According to r²SCAN+rVV10, 6-layer MoS2 with the layer registry AbA/BcB/CaC/BcB/AbA/BcB (stacking listed bottom to top, anions in uppercase) (remark: not checked against measurements) has a theoretical band gap of 1.05 eV.